{"formula": "orthorhombic ordered GeSe0.5Te0.5", "sg": "Pmn21, orthorhombic", "case": "biaxially strained by -1.2% in the (010) plane", "xc": "GW (G₀W₀@HSE06)", "calculated minimum direct band gap [eV]": 0.950}